DFT results

Crystal & Space group & Case & Theory & Remark & Result \\
\hline
GeSiO$_{4}$ & Cmmm, #65 & -0.8% uniaxial strain along [100] & PBE+D3 & - & hole mass (harmonic mean over directions) 1.350 m_e; energy relative to the unstrained cell 0.829 meV/atom; uniaxial stress, positive in tension -3.785 GPa \\
LiHZnP$_{2}$O$_{7}$ & P$\bar{1}$, #2 & - & DFT (PBE) & doubtful & hole mass (harmonic mean over directions) 5.657 m_e \\
TaNbO5 & P1 & - & DFT (PBEsol) & - & hole mass (harmonic mean over directions) 2.034 m_e \\
Ti$_{3}$N$_{2}$O$_{3}$ & Cmc2$_{1}$, #36 & +1.6% biaxial strain in the (001) plane & AM05 & - & hole mass (harmonic mean over directions) 1.436 m_e \\
BiAlO3 & I4/mcm & - & SCAN & - & hole mass (harmonic mean over directions) 1.538 m_e \\
Sn$_{4}$Ge$_{2}$HfSiO$_{16}$ & Fmmm, #69 & +1.2% shear strain between [001] and [010] & r2SCAN meta-GGA & - & hole mass (harmonic mean over directions) 1.889 m_e; energy relative to the unstrained cell 0.265 meV/atom; shear stress 0.660 GPa \\
half-Heusler ScPtSb & F$\bar{4}$3m, #216 & - & revPBE & - & hole mass (harmonic mean over directions) 0.244 m_e \\
tetragonal AlInGa6As8 & I-42m & -0.5% uniaxial deformation along [100] & DFT-LDA & - & hole mass (harmonic mean over directions) 0.085 m_e; energy relative to the unstrained cell 0.150 meV/atom; uniaxial stress, positive in tension -0.378 GPa \\